Calculated properties

According to r²SCAN+rVV10, the removal of one surface atom as H2O(g) on HBr/m-HfO2(-111) at a coverage of 3.1 HBr per nm², starting from the clean surface (cell area 1.31 nm²) (remark: not checked against measurements; a rebuilt layer, which a real surface needn't reach; an upper bound) has a lowest removal energy found among the sites, with any ligands supplied by the surface of 1.43 eV. At the r²SCAN+rVV10 level, Mo(NMe2)4 adsorbed on α-cristobalite SiO2(101) with 2.4 OSiMe3 and 2.4 OH per nm² (molecularly adsorbed at 0.61 per nm²) (remark: one of several forms of this termination) shows a surface distortion energy of 0.06 eV, an adsorbate deformation energy of 0.08 eV, an interaction energy of adsorbate and substrate frozen in their adsorbed geometries of -0.75 eV and a nonlocal dispersion contribution to the adsorption energy of -0.58 eV. At the rev-vdW-DF2 on r²SCAN+rVV10 geometries level, the reaction Si-O + HF → Si-F + H-O of one molecule with one Si-O bond in BSG (Si30B8O72, B:Si = 4:15) (mean from a sample of 3 typical bonds) (remark: barely checked against measurements; the glass is a bond-switching model; probably about 0.2 eV too low, to judge by coupled cluster on molecules) shows a transition-state energy relative to the gas-phase molecule and pristine glass of 0.97 eV and an Ea (from the molecule's lowest state next to the bond) of 1.32 eV. At the B3LYP-D4/C-PCM level, the third transition state in the aqueous cleavage of the Si-O bond of SiF3-OSi(OH)F2 (a cluster model of SiO2) by F⁻ (3 further explicit waters, etchant at 1 mol/L, associative path; at this point: H transfer) shows an interatomic distance r(Si-O) for the bond to the departing group of 1.969 Å and a magnitude of the imaginary wavenumber of 500 cm^-1. According to HSE06, W replacing Si in 4H-carborundum (P63mc) (4H polytype, charge 0, spin 1, on the quasi-cubic site of Si, about C3v symmetry) has a net unpaired spin on all carbon atoms combined of 0.29 electrons, a net unpaired spin on all silicon atoms combined of 0.30 electrons and a net unpaired spin on all tungsten atoms combined of 1.41 electrons. At the ωB97M-V//ωB97X-D3(BJ) level, gaseous V(NEtMe)2⁻ (anion of: bis(ethylmethylamido)vanadium) shows a spin multiplicity of the ground state of 5. At the rev-vdW-DF2 level, a parallel bilayer of boron phosphide on WS2 sliding from AbA Bc to AbA Ca stacking (stacking listed bottom to top, anions in uppercase, layers strained to a common in-plane lattice constant) (remark: not checked against measurements; only one of the two stackings is stable, so it can't switch) shows a change in the potential step ΔV = V(vacuum above) − V(vacuum below) of -18.7 mV and a switchable vertical polarization in 2D (half the absolute difference in areal dipole density between the two states) of 0.083 pC/m. At the r²SCAN+rVV10 level, a surface Cu atom (bonded to 9 Cu, and to Cl of the adsorbate; 0.1 Å above the adsorbate-free surface's top heavy atom; one of 2 alike) beside intact adsorbed SbCl3 on bare Cu(111) (coverage 1.14 per nm²) (remark: at best metastable, as a reacted form is lower) shows a shortest Cu–Cu bond of 2.51 Å, a d_max(Cu–Cu) of 2.58 Å and a surface–adsorbate Cu–Cl bond length of 2.53 Å. At the r²SCAN+rVV10//rev-vdW-DF2 level, cyclo[C(CHCH3)CHCHCHCH]* ⟶ cyclo[C(CCH3)CHCHCHCH]* + H* on CoSi2(111) with Si termination (remark: the same calculation in rev-vdW-DF2 missed its lab check) shows an energy barrier for the surface reaction from the adsorbed initial state of 0.88 eV and a transition-state energy referenced to the vapour-phase reactant of -1.18 eV. According to LAK on r²SCAN geometries, an In atom (bonded to 5 O; 3.28 Å from the defect) at an O vacancy holding one H (charge -1; as H on metal; the missing O was bonded to 3 In; nearest metals In at 2.1 Å, In at 2.4 Å, In at 2.5 Å, In at 3.2 Å and In at 3.6 Å) in amorphous In2O3 (a-In2O3) (remark: such values missed their lab check, which had only other elements; a learned potential made the glass; it may ionize in a larger cell; metals trap two of the electrons, and in HSE06 such forms are almost never as stable as charge +1; includes a lasting rearrangement of the glass) has a C_Q (e²qQ/h) of ¹¹⁵In of -135 MHz. According to r²SCAN+rVV10//rev-vdW-DF2, the (102) surface of rhodium monosilicide (Pnma) (outer planes as cut: Rh/Si/RhSi/Si at depths of 0.0/0.1/0.5/0.8 Å, axes: 5.6 × 3.1 × 6.4 Å) (remark: not checked against measurements) has a surface energy σ of 2.82 J/m2. According to r²SCAN+rVV10, monolayer MoTe2 with an adsorbed Cu_2 cluster (lowest-lying isomer found, unreacted with the support) (remark: this method missed its lab check) has an energy gain per atom on clustering of isolated adatoms (positive if clustering is favourable) of 0.27 eV, an adatom detachment energy (one atom, final state an isolated adatom) of 0.54 eV, a ΔE per atom relative to bulk metal of 2.11 eV and an Eb = (E_slab + n E_atom − E_cluster/slab)/n of 2.02 eV. According to CCSD(T)//ωB97X-D3(BJ), the gas-phase dissociative ionization e⁻ + SiF2(NH2)2 → SiF2(NH2)⁺ + NH2 + 2 e⁻ (remark: not checked against measurements) has a thermochemical threshold Eth(0 K) of 12.58 eV. According to LAK on r²SCAN geometries, a Ga atom (neighbours O at 1.90, 1.90, 1.97 and 2.09 Å; H at 1.56 Å; nearest metal Ga at 2.92 Å; 1.56 Å from the defect) at interstitial H (charge -1; as H on metal; nearest metals Ga at 1.6 Å, Ga at 2.5 Å, Ga at 2.8 Å, Ga at 3.0 Å and Ga at 3.3 Å) in amorphous Ga-Zn oxide (Ga:Zn = 5:1) (remark: such values missed their lab check; a learned potential made the glass; usually not the lowest form at this charge) has a C_Q(⁷¹Ga) of -27.1 MHz and an asymmetry ηQ of the quadrupole coupling tensor of 0.66. At the r²SCAN+rVV10 level, a free-standing (101) slab of tetragonal (P42/nmc) ZrO2 with 2 cation layers (Miller indices refer to a 3.6 × 3.6 × 5.2 Å cell, 4 O per 45 Å² cell on each surface replaced by 2 F each) (remark: not checked against measurements; the film left that phase as it relaxed, and what it became depends on the search; the phase may yet survive in DFT) shows an ECN of cation layer 1 from each surface, averaged over the two sides of 6.3. At the unimolecular rate theory on r²SCAN-D4//PBE0-D3(BJ) level, gaseous CH3CH(CH3)CH(CH3)CH3 (N2 bath gas at 100 Pa, reactant at 10 Pa) (remark: the same calculation in ωB97M-V missed its lab check on main-group rates; faster routes may be missing) shows a log10 of the upper-bound overall first-order rate of one-step unimolecular decomposition in s⁻¹ at 100 °C of -21.2, a log10 of the upper-bound overall first-order rate of one-step unimolecular decomposition in s⁻¹ at 200 °C of -12.3, a log10 of the upper-bound overall first-order rate of one-step unimolecular decomposition in s⁻¹ at 300 °C of -6.5, a log10 of the upper-bound overall first-order rate of one-step unimolecular decomposition in s⁻¹ at 400 °C of -2.5 and a lower bound on decomposition temperature T_dec, defined by a total one-step unimolecular rate of 0.01 s⁻¹ of 415 °C. At the HSE06 ΔSCF on r²SCAN geometries level, interstitial Ga in indium gallium zinc oxide (P2/m) (Ga and Zn ordered in rows, charge +3, atom: Zn with 5 O at 1.89 to 2.28 Å, 2 Ga at 2.61 to 2.62 Å and 3 In at 2.70 to 2.75 Å, part of the defect) (remark: such values missed their lab check, which had only other elements; metastable, as the same atoms form a lower defect) shows an EB(Zn 2p) − EB(Zn 2p, perfect crystal) of 2.03 eV. According to ωB97M-V/SMD//B3LYP-D4, the second intermediate in the aqueous cleavage of the Ge-O bond of GeF3-OGe(OH)3 (a cluster model of GeO2) by HF with H3O⁺ (3 further explicit waters, etchant at 1 mol/L, its parts already together, associative path; at this point: adduct) has a Ge–O(leaving group) Wiberg bond index of 0.56, a partial charge on the central Ge from IAO population analysis of 1.86 e and an intrinsic atomic orbital (IAO) charge of the departing oxygen of -0.89 e. At the PBEsol level, the Σ5 (001) twist grain boundary in rock-salt TiN (remark: not checked against measurements) shows a GB energy of 2.429 J/m2. At the LAK on r²SCAN geometries level, an O atom (bonded to 3 Ga; 3.17 Å from the defect) at an O vacancy holding one H (charge +1; as H on metal; the missing O was bonded to 1 In and 2 Ga; nearest metals Zn at 2.0 Å, In at 2.3 Å, Ga at 2.7 Å, Ga at 3.1 Å and Ga at 3.4 Å) in amorphous In-Ga-Zn-O (In:Ga:Zn = 1:4:1) (remark: such values missed their lab check; a learned potential made the glass; includes a lasting rearrangement of the glass) shows a ¹⁷O QCC (C_Q) of 6.07 MHz. At the optB88-vdW//rev-vdW-DF2 level, the reaction RuF* → Ru* + F* on Ru(0001) precovered with 9.8 NH per nm² (A = 1.02 nm²) (remark: the same calculation in rev-vdW-DF2 missed its lab check on clean surfaces' barriers; the layer rearranges into a higher form than its reference, and a lower one may exist; the barrier may be too high, as the path starts above the reactants' lowest state) shows a reverse activation energy relative to the separately adsorbed products of 0.75 eV. According to LAK on r²SCAN geometries, an O atom (bonded to 4 In; 3.56 Å from the defect) at an O vacancy (charge +2; the missing O was bonded to 3 In; nearest metals In at 2.3 Å, In at 2.4 Å, In at 2.5 Å, In at 2.8 Å and Ga at 3.7 Å) in amorphous In-Ga mixed oxide with a molar In-to-Ga ratio of 3:1 (remark: such values missed their lab check; a learned potential made the glass) has a ¹⁷O QCC (C_Q) of 2.57 MHz. According to ωB97X-D3(BJ), gaseous SbI3⁻ (doublet, anion of: antimony triiodide) has a vibrational wavenumber in the harmonic approximation (mode 1 out of 6, lowest first) of 13 cm^-1, a vibrational wavenumber in the harmonic approximation (mode 2 out of 6, lowest first) of 43 cm^-1, a vibrational wavenumber in the harmonic approximation (mode 3 out of 6, lowest first) of 60 cm^-1, a vibrational wavenumber in the harmonic approximation (mode 4 out of 6, lowest first) of 117 cm^-1, a vibrational wavenumber in the harmonic approximation (mode 5 out of 6, lowest first) of 140 cm^-1 and a vibrational wavenumber in the harmonic approximation (mode 6 out of 6, lowest first) of 213 cm^-1. According to B2GP-PLYP-D3(BJ)//ωB97X-D3(BJ), the gas-phase dissociation GaH2(NHtBu) → GaH2 + NHtBu (remark: not checked against measurements) has a BDE at 0 K of 3.80 eV. At the optB88-vdW//rev-vdW-DF2 level, the reaction AlH(CH3)2Cl* + Ti(CH3)Cl2* → Ti(CH3)2Cl2* + AlH(CH3)Cl* on Al-terminated Al3Ti(110) (remark: the same calculation in rev-vdW-DF2 missed its lab check) shows an activation energy relative to the separately adsorbed reactants of 0.53 eV. According to rev-vdW-DF2, the reaction SiCl2I2* → SiClI2* + Cl* on Si-terminated TaSi2(10-12) (remark: not checked against measurements) has a ΔrE for separately adsorbed species of -1.40 eV. According to r²SCAN+rVV10, a C DB backed by three Si atoms near the interface of SiO2 with the polar faces of 4H-SiC, interface model 4 (0.8 Å into the 4H-SiC from interface 2, the C face, (000-1), of 4H-SiC against SiO2, total charge 0, reaction: C• + H2 → C-H + H) (remark: one path at one site in one model; the products have a lower arrangement; the same calculation in HSE06 missed its lab check) has an activation energy for the reverse reaction, Ea,r of 0.45 eV. At the r²SCAN ΔSCF level, a Zn atom (neighbours O at 1.87, 1.96, 2.05 and 2.17 Å; nearest metal Zn at 2.96 Å) in amorphous In-Zn mixed oxide with a molar In-to-Zn ratio of 1:1 (sample 4, generated by quenching, no defect introduced) (remark: not checked against measurements; a learned potential made the glass) shows a Zn 2p BE shift vs. mean Zn BE of the defect-free film of -0.13 eV. According to PBE0-D3(BJ)//ωB97X-D3(BJ), gaseous Al(NMe2)3 (name: tris(dimethylamido)aluminium) has a vertical IP of 7.45 eV. At the ωB97M-V//ωB97X-D3(BJ) level, gaseous CrBr4 (name: chromium tetrabromide) (remark: not checked against measurements; unsure, as CCSD(T) disagrees) shows a vertical electron affinity (VEA) of 3.75 eV and an adiabatic electron affinity (AEA) of 4.38 eV. At the LC-ωPBE-D3(BJ)/SMD//B3LYP-D4 with no outer waters level, [Si(OH)4](aq) + C4H6O5(aq) = [Si(C4H4O5)(OH)2(H2O)](aq) + H2O (ligand, in any protonation state: L-malate) (remark: not checked against measurements, and ωB97M-V/SMD's mean absolute error on binding constants is 8.1 log units) shows a log K value for the reaction at 25 °C of -4.0. At the transition-state theory on rev-vdW-DF2//r²SCAN+rVV10 level, MoCl5 adsorbed on a full inhibitor layer of acetylacetone (enol) (bound by Hacac + OH* → C5H7O2* + H2O; 2.8 per nm²), less one molecule per cell, on wurtzite CoO(0001) with 5.7 bridging OH per nm² (a model of native cobalt oxide) (at a gas pressure of 10 Pa, in a 1.40 nm² simulation cell) (remark: not checked against measurements; a surface atom is drawn up, over an unknown barrier; its electronic state is in doubt; this method nearly closes the oxide's gap; with estimated vibrations) shows a base-10 logarithm of the equilibrium fractional coverage of the intact adsorbate at 400 °C, without reactions of 0.0.